We ran r²SCAN with half a core hole on an O atom (neighbours Ga at 1.82 Å (which has 4 O), Zn at 1.95 Å (4 O), Zn at 1.98 Å (4 O), In at 2.48 Å (5 O)) in amorphous InGaZnO4 (defect-free, quenched sample 4, 1 eV broadening, energy scale calibrated to ZnO's measured peak) (remark: not checked against measurements; a learned potential made the glass) and found that its O K-edge XANES peak height (absolute cross section, peak 1 of 4) is 1.10 Mb, its O K-edge XANES peak height (absolute cross section, 2nd of 4 peaks) is 1.02 Mb, its σ_peak (O K-edge XAS, peak 3 of 4) is 0.84 Mb and its O K-edge NEXAFS peak height (absolute cross section, 4th of 4 peaks) is 0.73 Mb.